DFT-PBE gives a neutral Cr vacancy in ZnCr2O4 (I41/amd) (28-atom cell, from the pure elements) a defect formation energy of 4.06 eV.